Formula; Space group; System; Theory; Result
B2 iron monosilicide; -; Ir-for-Si substitution, 1-in-16 replacement; r2SCAN meta-GGA; density of states within about 0.4 eV of the Fermi level 0.505 states/eV per atom
HfAgZn; I4mm, tetragonal; neutral vacancy on the Hf sublattice, supercell of 27 atoms; vdW-DF-C09; density of states within about 0.4 eV of the Fermi level 0.694 states/eV per atom
GST124 (GeSb₂Te₄); Pbam, orthorhombic; 2D form, N = 2 layers; rev-vdW-DF2; ionization energy 4.5 eV
rubidium metaphosphate (RbPO₃); P2₁/c, monoclinic; (100)-oriented surface, film thickness 11.9 Å; HSE06 hybrid DFT; computed smallest direct gap 6.405 eV